| Formula | Symmetry | Case | Theory | Remark | Result |
|---|---|---|---|---|---|
| Mg₂SnGeO₆ | R3 | neutral Sn_{Ge} defect, 40-atom cell, from the pure elements | r²SCAN | doubtful: it includes the strain energy of another functional's geometry | ΔEf 0.10 eV |
| MoTe₂ | - | nanosheet | HSE06 | - | computed widest gap in the density of states around EF 1.582 eV; computed energy gap between occupied and unoccupied states 1.582 eV |
| L12 NaPb₃ | - | (111) surface, 11.2 Å film | revPBE+D3(BJ) | - | work function 3.42 eV |
| BaSrTi₂O₆ | Pmm2 | Fe_{Ti} defect (site 1 of 2), 1 in 8 | r²SCAN | doubtful: the run may have ended in a false, metastable or unconverged electronic or spin state | total magnetization of the cell 2 Bohr magnetons; maximum atom-resolved spin moment 1.789 Bohr magnetons |
| K₃MgCd₂F₉ | P3̄m1 | - | PBEsol | - | conduction-band effective mass 0.50 m₀ |
| Cs₂AgYF₆ | Fm3̄m | neutral v_{Y} defect, 40-atom cell | LDA | doubtful: the moment doesn't fit the electron count, so bands are partly filled on this k-mesh | total magnetization of the cell 2.729 Bohr magnetons; maximum atom-resolved spin moment 0.458 Bohr magnetons |
| MgZnO₂ | P4/mmm | Cu_{Zn} defect, under -1.5% of biaxial strain in the (001) plane, 1 in 8 | PW91 | - | total magnetization of the cell 1 Bohr magnetons; maximum atom-resolved spin moment 0.581 Bohr magnetons |
| Cd₃TeSSe | Cm | - | SCAN | doubtful: it includes the strain energy of another functional's geometry | E_mix (ref. Cd₃S₂Se and Cd₃Te₂Se, both Cm) 11.28 meV per atom |
| SrCaMg4 | P63mc | - | PBE | doubtful: it includes the strain energy of another functional's geometry | E_mix (ref. SrMg₂ and CaMg₂, both P63/mmc) 2.932 meV per atom |
| Ca₂Cd₆SiGe | P4mm | - | rSCAN | - | density of electronic states g(E) within roughly 0.4 eV on either side of the Fermi level 0.359 states/eV per atom |
| LaFe2P2 | I4/mmm | (101) surface, 7.1 Å film | PBEsol | doubtful | density of electronic states g(E) within roughly 0.2 eV on either side of the Fermi level 1.095 states/eV per atom |
| ScAlN₂ | Pna2₁ | (010) surface, 13.7 Å film | HSE06 | - | VBM depth below vacuum 5.32 eV |
| SnCuO₂ | P4mm | nanosheet, 2 layers | PBE+D3(BJ) | - | density of states at the Fermi level 0.250 states/eV per atom |
| SnSiC₂ | P3m1 | neutral v_{C} defect (next to 4 Si), 32-atom cell | PBEsol | - | mean outward relaxation of the nearest neighbours around the defect 0.052 Å; largest displacement of a host atom 0.199 Å |
| NbMoSe3Te | P3m1 | As substituting for Se (site 1 of 3), 1 in 12 | r²SCAN+D3(BJ) | doubtful: the cells may differ in a second way, such as a distortion that only some of them made, so their differences needn't come from the stated change | density of electronic states g(E) within roughly 0.4 eV on either side of the Fermi level 0.492 states/eV per atom |
| Li₃As | Fm3̄m | neutral v_{Li} defect (next to 8 Li), 64-atom cell | PBE | - | mean outward relaxation of the nearest neighbours around the defect -0.183 Å; largest displacement of a host atom 0.183 Å |